Computed values

PET-OMat-S (machine-learned potential) gives Ti2Au3 [Cmcm] a lowest zone-center optical phonon frequency (negative if imaginary) of 53.87 1/cm.